DFT results

| crystal | symmetry | functional | remark | energy of mixing from In2O3 and Sc2O3 in the Pbcn structure [meV/atom] |
|---|---|---|---|---|
| InSc3O6 | Pc | PBEsol | doubtful: it includes the strain energy of another functional's geometry | 11.96 |